DFT results

lanthanum and molybdenum co-doped ZrO2, monoclinic P21/c polymorph, 6.25% and 3.12% of cation sites respectively, stress-free, one quasi-random Zr29La2MoO64 cell | r²SCAN+rVV10 | effective coordination number of La: 6.7 | mean bond length of La: 2.359 Å | effective coordination number of Zr: 6.7 | mean bond length of Zr: 2.145 Å | effective coordination number of Mo: 5.5 | mean bond length of Mo: 1.935 Å
O-deficient, La-doped monoclinic ZrO2 (P21/c), 6.25% of cation sites holding La and 1.56% of O sites empty for charge neutrality, clamped to the polar phase's (001) plane at +3% biaxial strain, in its own lowest orientation, one quasi-random Zr30La2O63 cell | r²SCAN+rVV10 | effective coordination number of La: 6.1 | mean bond length of La: 2.365 Å | effective coordination number of Zr: 6.5 | mean bond length of Zr: 2.144 Å | effective coordination number of O: 3.3 | mean bond length of O: 2.153 Å
monoclinic (P21/c) Hf0.5Zr0.5O2 with La on 6.25% of the cation sites, Sc on 6.25% of the cation sites and compensating vacancies on 3.12% of the O sites, stress-free, one quasi-random Hf14Zr14La2Sc2O62 cell | r²SCAN+rVV10 | effective coordination number of La: 6.9 | mean bond length of La: 2.409 Å | effective coordination number of Hf: 6.5 | mean bond length of Hf: 2.120 Å | effective coordination number of Zr: 6.6 | mean bond length of Zr: 2.142 Å
polar orthorhombic (Pca21) HfO2 with La on 12.5% of the cation sites and F on 6.25% of the anion sites, stress-free, one quasi-random Hf28La4O60F4 cell | r²SCAN+rVV10 | effective coordination number of La: 7.1 | mean bond length of La: 2.400 Å | effective coordination number of Hf: 6.7 | mean bond length of Hf: 2.133 Å | effective coordination number of O: 3.3 | mean bond length of O: 2.144 Å
lanthanum and tantalum co-doped HfO2, monoclinic P21/c polymorph, 3.12% and 3.12% of cation sites respectively, stress-free, one quasi-random Hf30LaTaO64 cell | r²SCAN+rVV10 | effective coordination number of La: 6.7 | mean bond length of La: 2.346 Å | effective coordination number of Hf: 6.7 | mean bond length of Hf: 2.128 Å | effective coordination number of Ta: 6.6 | mean bond length of Ta: 2.046 Å
tetragonal (P42/nmc) HfO2 with La on 6.25% of the cation sites and compensating vacancies on 1.56% of the O sites, clamped to the polar phase's (111) plane at +1% biaxial strain, in its own lowest orientation, one quasi-random Hf30La2O63 cell | r²SCAN+rVV10 (remark: the tetragonal cell is distorted, and is tetragonal only on average) | effective coordination number of La: 7.7 | mean bond length of La: 2.445 Å | effective coordination number of Hf: 6.6 | mean bond length of Hf: 2.133 Å | effective coordination number of O: 3.3 | mean bond length of O: 2.143 Å
La/Ta co-doped tetragonal Hf0.5Zr0.5O2 (P42/nmc) with 12.5% La and 12.5% Ta on the cation sites, stress-free, one quasi-random Hf12Zr12La4Ta4O64 cell | r²SCAN+rVV10 (remark: the tetragonal cell is distorted, and is tetragonal only on average) | effective coordination number of La: 7.8 | mean bond length of La: 2.431 Å | effective coordination number of Hf: 6.8 | mean bond length of Hf: 2.149 Å | effective coordination number of Zr: 6.6 | mean bond length of Zr: 2.148 Å
perovskite SrTiO3/LaAlO3 (111) superlattice, 2 and 2 cation planes in turn, stress-free, space group R3 | r²SCAN+rVV10 (remark: not checked against measurements; functionals give different space groups) | effective coordination number of La: 11.1 | largest displacement of La from its ideal site: 0.04 Å | mean bond length of Ti: 1.940 Å | shortest bond of Ti: 1.902 Å | effective coordination number of Ti: 5.9 | largest displacement of Ti from its ideal site: 0.10 Å